## Cu3TaSe4 (#121)
r2SCAN+rVV10 results
low-frequency dielectric constant: 15.0